Computed values

With RPBE on rescaled PBEsol geometries, we obtain for adsorbed atomic Cl on the (111) surface of Ag (Fm-3m) (unreconstructed, with the A step (close-packed, with a square microfacet), on the vicinal (557) surface with terraces 14.1 Å wide, one Cl per 8.6 Å of step) (remark: not checked against measurements) a binding energy to the step (from its best terrace site to its best step site, positive if it gathers at steps) of 0.20 eV, a change in the step energy per length (on moving the Cl from the terrace to the step) of -23 meV/Å, a log10 of the ratio of its best step site's occupancy to its best terrace site's (dilute Boltzmann estimate at 25 °C) of 3.4, a log10 of the ratio of its best step site's occupancy to its best terrace site's (dilute Boltzmann estimate at 200 °C) of 2.1 and a log10 of the ratio of its best step site's occupancy to its best terrace site's (dilute Boltzmann estimate at 400 °C) of 1.5.

Calculations on tetragonal P42/nmc ZrO$_2$ with Y substituting 6.25% of the cation sites and charge-compensating vacancies on 1.56% of the O sites (epitaxially strained to the (111) plane of the polar phase at -1% biaxial strain, in its own lowest-energy orientation, single Zr$_{30}$Y$_2$O$_{63}$ SQS) with DFT (LDA) (remark: not checked against measurements) yield a shortest edge of the pseudocubic cell of 5.031 Å, a middle edge of the pseudocubic cell of 5.043 Å and a longest edge of the pseudocubic cell of 5.106 Å.